Simulation summary

formula  symmetry  system  theory  remark  result
Rb2SnZn2Te4 (rubidium tin zinc telluride)  No. 12  -  r2SCAN+D3(BJ)+SOC  doubtful: it includes the strain energy of another functional's geometry  formation energy per atom -0.73 eV atom⁻¹
La2Zn4SnGe3  C222  -  DFT-HSE06  -  density of states within about 0.4 eV of the Fermi energy 0.308 states/eV per atom
H2Cd2O3  No. 164  2D sheet, 2 ML  r2SCAN+D3(BJ)  -  electron affinity χ 2.56 eV
Ta2NbAg6 intermetallic  No. 166  -  vdW-DF-C09  doubtful: it includes the strain energy of another functional's geometry  excess enthalpy over a mechanical mixture of P6/mmm NbAg2 and P6/mmm TaAg2 -0.397 meV/atom
Ga4Al3P4As3  No. 44  neutral V(P) (site 1 of 4), 28-atom host supercell, chemical potentials taken from the elemental phases  DFT-PBEsol  -  ΔEf 3.89 eV
Mg2NbRh4In intermetallic  No. 123  -  DFT-r2SCAN  -  unit-cell parameter a 4.379 Å; unit-cell edge length c 6.423 Å
TiV5Sb2  P-4m2  neutral V vacancy (site 1 of 2), 32-atom cell, from the pure elements  DFT-PBEsol  -  ΔEf 1.62 eV
Ca3MgIn intermetallic  No. 63  -  DFT-PBEsol  without LO-TO splitting  highest phonon wavenumber at q = 0 (without LO–TO splitting) 208 cm⁻¹
Mg2ZnS2Se  No. 36  Ga(Zn), 1 out of 8  DFT-HSE06  -  substitution energy E_sub 1.74 eV
AcAuAsH  No. 156  neutral V(Ac), 32-atom host supercell, chemical potentials taken from the elemental phases  SevenNet-0 (machine-learned potential)  -  ΔEf 3.82 eV
TlO4Br  No. 62  (001)-oriented surface, thickness t = 3.8 Å  DFT-PBEsol  -  ionization potential 7.47 eV
Na2BiSbTe4  No. 10  Si(Sb), 1 out of 4  DFT-r2SCAN  -  total magnetic moment per cell 1 Bohr magnetons; largest single-site spin moment (m_max) 0.202 Bohr magnetons
La2HfZrPt2 intermetallic  No. 72  (001)-oriented surface, thickness t = 4.7 Å  r2SCAN+SOC  -  work function 2.79 eV
La2Cu3Al  P63/mmc  (10-10) surface, 4.8 Å film  vdW-DF3-opt1  -  density of states within about 0.2 eV of the Fermi energy 1.119 states/eV per atom
YPt2Ge (yttrium platinum germanide)  No. 62  (110)-oriented surface, thickness t = 7.6 Å  DFT-HSE06  doubtful: it includes the strain energy of another functional's geometry  specific surface energy 1.33 J/m^2
cubic KCuF3  -  Fe(Cu), 1 out of 7  DFT-HSE06  -  density of states within about 0.4 eV of the Fermi energy 0.103 states/eV per atom; total magnetic moment per cell 0.000 Bohr magnetons; largest single-site spin moment (m_max) 4.238 Bohr magnetons
Cr3W3Os2S8 (chromium tungsten osmium sulfide)  No. 1  -  DFT-PBEsol  -  polycrystalline longitudinal sound velocity 5.554 km s⁻¹; aggregate shear-wave velocity VS 2.998 km s⁻¹; Debye temperature ΘD from the average sound velocity 408.6 K
Fe2Ir3Zn intermetallic  No. 123  -  PET-OMat-S (machine-learned potential)  -  Hill-averaged shear modulus GH 131.4 GPa; VRH-averaged elastic modulus E 316.2 GPa; elastic stiffness constant C11 365.6 GPa; elastic stiffness constant C12 -9.59 GPa; elastic stiffness constant C13 135.0 GPa; elastic stiffness constant C33 392.6 GPa
Ti4VBi2 intermetallic  No. 140  -  DFT-r2SCAN  -  lowest zone-centre optic mode frequency (negative when imaginary) 66.05 cm⁻¹
Ta2Ru3In intermetallic  No. 123  neutral V(Ta), 24-atom host supercell, chemical potentials taken from the elemental phases  PET-OMAD-S (machine-learned potential)  -  ΔEf 2.07 eV
Y4Ag2ZnAl intermetallic  No. 166  (10-10)-oriented surface, thickness t = 4.4 Å  DFT-HSE06  -  calculated electronic band gap 0.00 eV
Zr2TiNbN4 (zirconium titanium niobium nitride)  No. 187  (11-20)-oriented surface, thickness t = 6.1 Å  DFT-r2SCAN  -  specific surface energy 2.45 J/m^2
Y3ScAl4 intermetallic  No. 229  -  DFT-PBEsol  -  formation energy per atom -0.42 eV atom⁻¹
FeSb2O6  -  (100)-oriented slab, thickness of about 9 Å, with substitution of the outermost O by Se  DFT-r2SCAN  -  work function 5.37 eV
MgNi5As2 (magnesium nickel arsenide)  No. 12  -  HSE03  -  density of states within about 0.4 eV of the Fermi energy 0.449 states/eV per atom
FrGaP (francium gallium phosphide)  No. 71  -  BEEF-vdW  -  density of states within about 0.4 eV of the Fermi energy 0.211 states/eV per atom
Ni3Si  Pm-3m  Rh substituting for Ni, 1 in 24  PET-OMat-S (machine-learned potential)  -  substitution energy E_sub 0.15 eV
BaY2O2 (barium yttrium oxide)  No. 139  -  r2SCAN+rVV10  -  atomic volume 28.8 Å³/atom
MgRu2Sn2 intermetallic  No. 127  -  MACE-MPA-0 (machine-learned potential)  without LO-TO splitting  highest phonon wavenumber at q = 0 (without LO–TO splitting) 214 cm⁻¹
HfPd4In3 intermetallic  No. 139  neutral V(Pd), 32-atom simulation cell  OFR2  -  density of states within about 0.4 eV of the Fermi energy 0.340 states/eV per atom
Cu2ZnBr4 (copper zinc bromide)  No. 121  (101)-oriented surface, thickness t = 14.9 Å  DFT-PBEsol  -  ionization potential 5.48 eV
SrAg2SbAs  No. 129  -  DFT-PBEsol  -  lowest zone-centre optic mode frequency (negative when imaginary) 23.70 cm⁻¹